{"compound": "MoC", "space_group": "P6̄m2", "system": "solute Ga atoms, rich limits set by the pure elements or spontaneous vacancies, ignoring other compounds", "method": "PBEsol on r²SCAN geometries", "remark": "the same calculation in r2SCAN missed its lab check", "Mo-rich equilibrium activation enthalpy of diffusion via V_C, with its most stable site as the zero of energy [eV]": 3.77, "equilibrium activation energy Q for diffusion via C vacancies in the C-rich limit, measured from its lowest-energy site [eV]": 5.12}